Simulation summary

[r2SCAN] Al4 Ga2 Zn1 [R-3m, no. 166]: electric field gradient Vzz at Zn = -2.38 ×10²¹ V/m², asymmetry parameter η of the Zn EFG tensor = 0.00, Zn quadrupolar coupling constant CQ (absolute value) = 7.02 MHz, Zn NQR frequency ν_NQR (highest line) = 2.11 MHz, electric field gradient Vzz at Ga = -3.27 ×10²¹ V/m², asymmetry parameter η of the Ga EFG tensor = 0.00